Computed values

compound & space group & system & method & remark & result & lab value \\
\hline
Cu$_{2}$GeRaS$_{2}$Se$_{2}$ & #152 & - & r2SCAN meta-GGA & - & ΔH$_{f}$ -0.9 eV/atom & - \\
As$_{16}$Ga$_{14}$TiZn & #160 & - & r2SCAN meta-GGA & - & ΔH$_{f}$ -0.4 eV/atom & - \\
InMg$_{2}$PSe$_{2}$ & #186 & - & r²SCAN+rVV10 & - & ΔH$_{f}$ -1.1 eV/atom & - \\
Al4CO4 & P21 & - & r2SCAN meta-GGA & - & ΔH$_{f}$ -2.5 eV/atom & Al4CO4 (phase not stated): formation enthalpy -557.8 kcal/mol, or -2.688 eV/atom (298 K, critically assessed value) \\
O$_{35}$Pb$_{4}$Sr$_{11}$Ti$_{10}$ & #79 & - & HSE06 hybrid DFT & - & calculated bandgap 2.9 eV & - \\
Mo$_{2}$Tc$_{2}$Ti$_{3}$ & #63 & (131)-oriented surface & r2SCAN meta-GGA & - & γ$_{surf}$ 2.8 J/m² & - \\
Li$_{11}$O$_{18}$Ti$_{6}$ & #11 & - & r²SCAN+U & - & V/N 9 Å³ per atom & - \\
F$_{2}$Ga$_{8}$O$_{11}$ & #12 & - & HSE06 hybrid DFT & - & calculated minimum direct band gap 4.15 eV; calculated E$_{g}$^SOC 4.15 eV & - \\
Ni$_{4}$O$_{24}$Ta$_{7}$V & #1 & (100)-oriented surface & r²SCAN+U & - & γ$_{surf}$ 1.2 J/m² & - \\
Li3Ti3Ta5Co8Si8 & Amm2 & (010) surface, no spin & r2SCAN meta-GGA & - & γ$_{surf}$ 2.9 J/m² & - \\
Cd$_{8}$Mg$_{8}$PtTe$_{32}$Zn$_{15}$ & #81 & - & HSEsol & - & ΔH$_{f}$ -0.6 eV/atom & - \\
Hf$_{5}$N$_{10}$Sc$_{2}$Ti$_{2}$ & #12 & - & r2SCAN meta-GGA & - & density 9.17 g/cm³; signed distance to the hull of all other phases (positive above) 20 meV/atom; cohesive energy 7.11 eV/atom; total density of states (TDOS) at E$_{F}$ 0.27 per eV per atom & - \\
magnesium orthotellurate & #148 & - & r2SCAN meta-GGA & - & ΔH$_{f}$ -2.3 eV/atom & - \\
Nd$_{6}$O$_{7}$Se$_{2}$ & #10 & (101)-oriented surface & r2SCAN meta-GGA & - & γ$_{surf}$ 0.7 J/m² & - \\
HgZn₂BeTe₄(001) surface & I4̄2m & - & r²SCAN+rVV10 & - & γ$_{surf}$ 0.5 J/m² & - \\
Mn$_{2}$O$_{12}$Sc$_{2}$Si & #2 & - & HSE06 hybrid DFT & - & calculated minimum direct band gap 0.98 eV & - \\
Ba$_{4}$Hf$_{3}$Nb$_{4}$O$_{15}$ & #123 & (001)-oriented surface & r2SCAN meta-GGA & - & γ$_{surf}$ 1.1 J/m² & - \\
O$_{7}$TiV$_{2}$ & #205 & - & r²SCAN+U & - & shear modulus 38 GPa; tensile modulus 96 GPa & - \\
Mn$_{4}$NiTe$_{2}$ & #140 & - & r2SCAN meta-GGA & - & density 6.54 g/cm³; signed distance to the hull of all other phases (positive above) 149 meV/atom; cohesive energy 3.44 eV/atom; total density of states (TDOS) at E$_{F}$ 0.16 per eV per atom & - \\
FeMg$_{4}$O$_{5}$ & #87 & - & r²SCAN+U & - & ΔH$_{f}$ -2.7 eV/atom & - \\
Sr3Rh2Bi3 & Cmcm & - & r²SCAN+rVV10 & - & density 8.19 g/cm³; signed distance to the hull of all other phases (positive above) 55 meV/atom; cohesive energy 3.86 eV/atom; total density of states (TDOS) at E$_{F}$ 0.58 per eV per atom & - \\
Co$_{7}$Si$_{6}$Ti$_{4}$ & #229 & - & r2SCAN meta-GGA & - & shear modulus 131 GPa; tensile modulus 325 GPa & - \\
BiBrCa$_{2}$ & #141 & - & derived from a search for surface states (r²SCAN+rVV10) & a narrow gap among heavy atoms, without spin-orbit coupling & bulk bandgap retention at the surface with a semilocal functional 99 % & - \\
CsNb$_{4}$Sb$_{6}$Ti$_{2}$ & #12 & - & a learned potential, on slabs that it relaxed and DFT didn't & - & weighted surface energy ⟨γ⟩ from the Wulff construction (slabs optimised with an ML potential, not with DFT) 0.54 J/m²; fractional contribution of the dominant facet family to the Wulff surface area, using MLFF-relaxed rather than DFT-relaxed slabs 63 %; flatness of the equilibrium crystal shape from slabs relaxed with a machine-learning potential rather than DFT 3.77; elongation of the equilibrium crystal shape from slabs relaxed with a machine-learned potential rather than DFT 1.03; Wulff shape sphericity (MLIP-relaxed slabs, no DFT relaxation) 0.70 & - \\